Calculated properties

* Mg2AgInSe4 (I-42m): DFT-PBEsol conduction-band effective mass 0.12 m_0
* Pu3Ga(111) surface (Pm-3m), 7.7 Å thick layer: EV93 (remark: not the ground state) magnetization M 4.44 μB per atom
* Cs2PtH4 (P4_2/mnm), neutral H vacancy (site 2 of 2), 28-atom supercell, referenced to the pure elements: DFT-r2SCAN formation enthalpy 1.46 eV
* LaScPd6 (P4/mmm), In substituting for Pd (next to 8 Pd and 4 Sc), 1 in 24: DFT-r2SCAN (remark: doubtful) substitution energy -0.85 eV
* W3MoSe8 (P-6m2), Te substitutional on Se (site 4 of 4), substitution level 1/24: rev-vdW-DF2 substitution energy 0.85 eV
* YbHgSn(11-20) surface (P6_3mc), 7.2 Å thick layer: DFT-PBEsol workfunction 4.06 eV
* Zr3Mn3Ge2Si (P-62m): HSEsol electronic density of states near the Fermi level (within about 0.2 eV) 0.267 states/eV per atom, spin polarization around the Fermi energy 6.79 %, largest local spin magnetic moment μ_spin 3.579 Bohr magnetons
* CoPt3Al4 (R3): r2SCAN+rVV10 electronic density of states near the Fermi level (within about 0.4 eV) 0.509 states/eV per atom, formation energy referenced to the P213 phases of PtAl and CoAl 32.34 meV/atom
* Ir2RhAl4 (P2/m): DFT-r2SCAN density 9.578 g/cm³, average nearest-neighbor distance ⟨d_NN⟩ 2.512 Å, lattice parameter a 7.161 Å, b 4.204 Å, c 7.288 Å, ∠(a, c) of the conventional cell 109.8 deg
* Y4PtIn3(110) surface (P4/mmm), 10.0 Å thick layer: DFT-PBEsol (remark: doubtful) electronic density of states near the Fermi level (within about 0.2 eV) 0.748 states/eV per atom
* Fe2Pt3Ni(110) surface (P4/mmm), 5.7 Å thick layer: DFT-PBEsol γ_surf 2.53 J/m2
* Nb6VPd (I4/mmm), W substitutional on vanadium, substitution level 1/4: PET-OMat-S (machine-learned potential) substitution energy -0.06 eV
* ZrNb2MoB4 (C2/m): TASK electronic density of states near the Fermi level (within about 0.4 eV) 0.226 states/eV per atom
* MgPt2In (P4/mmm): DFT (LDA) electronic density of states near the Fermi level (within about 0.4 eV) 0.306 states/eV per atom
* Zr4SeS3 (I4mm): DFT-HSE06 electronic density of states near the Fermi level (within about 0.4 eV) 0.431 states/eV per atom
* Sr2Ir3CuGe4 (C222), Si substituting for Ge (site 1 of 3), 1 in 12: PET-OMAD-S (machine-learned potential) substitution energy -0.52 eV
* Ag8P (I4/mmm), neutral Ag vacancy (next to 11 Ag and 1 P), 27-atom supercell: DFT-HSE06 electronic density of states near the Fermi level (within about 0.4 eV) 0.244 states/eV per atom
* Ta2V2C3 (P-1), Nb substitutional on Ta, substitution level 1/10: r2SCAN+SOC (remark: doubtful: it includes the strain energy of another functional's geometry) substitution energy 0.07 eV
* Hf2VZn (P4/mmm), neutral V-on-Zn antisite, 32-atom cell, from the pure elements: DFT-PBEsol (remark: doubtful: the cells may be in different spin or electronic states, so their differences needn't come from the stated change) formation enthalpy 0.90 eV
* Cd4HgS4Se (P1), Bi substituting for S (site 4 of 4), 1 in 12: AM05 (remark: doubtful: the moment doesn't fit the electron count, so bands are partly filled on this k-mesh) net spin magnetization integrated over the cell 0.528 Bohr magnetons, largest local spin magnetic moment μ_spin 0.248 Bohr magnetons
* BaPbSn2O6 (Pmm2), neutral interstitial Ba, 40-atom supercell, referenced to the pure elements: DFT-PBEsol formation enthalpy 4.14 eV
* TiTaC2 (P-3m1): DFT-HSE06 calculated E_g 0.00 eV
* CoFe(110) surface (Pm-3m), 7.9 Å thick layer: TM magnetization M 2.26 μB per atom
* Ti5Ge3N (P6_3/mcm), S substitutional on N, substitution level 1/4: DFT-PBEsol substitution energy 1.08 eV
* LaCo2Ga5(010) surface (Immm), 13.7 Å thick layer: BEEF-vdW electronic density of states near the Fermi level (within about 0.2 eV) 0.538 states/eV per atom
* InAl4As4Sb(11-20) surface (R3m), 4.1 Å thick layer: SG4 calculated lowest direct bandgap 1.862 eV
* Mg3ZnIn4As4Se4 (R3m): DFT-HSE06 formation energy -0.77 eV atom⁻¹
* HfTi2C2(11-20) surface (R-3m), 7.9 Å thick layer: SOGGA electronic density of states near the Fermi level (within about 0.2 eV) 0.713 states/eV per atom
* In2Ga2S3Te3, P substitutional on S (site 1 of 3) in a sheet, substitution level 1/6: vdW-DF2 (remark: doubtful: it includes the strain energy of another functional's geometry) substitution energy 1.58 eV
* La2FeSnO6 (R-3): DFT-HSE06 (remark: not the ground state; doubtful) calculated largest gap near E_F 2.998 eV
* Ti6Ga2C (P4/mmm), Ta substitutional on Ti (12-fold site), substitution level 1/24: PBEsol+DMFT maximum dynamically screened moment of a d shell in the paramagnetic state 0.332 Bohr magnetons, largest instantaneous d-shell moment m_inst 1.677 Bohr magnetons
* Zn3Ga2Ge3N8 (P-4): DFT-PBEsol c13 144.2 GPa, c33 251.7 GPa, c44 138.3 GPa, VRH Poisson's ratio 0.273